DFT results

With DFT-r2SCAN, we obtain for the (110) surface of HfTa11Si24 (space group C2) a surface energy per unit area of 2.12 J m-2. With DFT-r2SCAN, we obtain for Ca4MnO6 (space group R-3c) a net magnetic moment μ of 0.00 μ_B/atom.